At the r2SCAN+D3(BJ)-ATM level, YPdGe2 [#11] shows a formation energy of -0.79 eV/atom. At the SevenNet-l3i5 (machine-learned potential) level, the point defect Bi_Sn (site 2 of 4) in ordered Sn0.4Si0.1Ge0.5 [#8] (1 in every 12 substituted) shows a substitution energy of 0.55 eV. At the N12-SX level, Pd2Si [P31m] shows a density of states within about 0.4 eV of the Fermi level of 0.150 states/eV per atom. According to TM, Ag5In [R32] has a density of states within about 0.4 eV of the Fermi level of 0.268 states/eV per atom. At the optB88-vdW level, Cu substituting for Pt in Y4PtAl3 [Pmm2] (1 in 4) shows a density of states within about 0.4 eV of the Fermi level of 0.889 states/eV per atom. At the DFT (PBEsol) level, AuAsO4 [#82] shows an elastic constant C33 of 54.57 GPa, an elastic constant C44 of 27.40 GPa, a Poisson's ratio (Hill average) of 0.236, a longitudinal speed of sound in a polycrystal of 3.745 km/s, a transverse speed of sound in a polycrystal of 2.202 km/s and an elastic Debye temperature of 304.2 K. At the DSH level, the point defect V_As[0] (site 4 of 4) in ordered In0.625Ga0.375P0.375As0.625 [#25] (cell size N_atoms = 32) (remark: doubtful) shows a net spin moment of the cell of 0.500 μB and a largest spin moment on one atom of 0.058 μB. At the DFT (r2SCAN) level, the (11-20) surface of TbPtP [P-6m2] (4.1 Å film) shows a work function of 3.91 eV.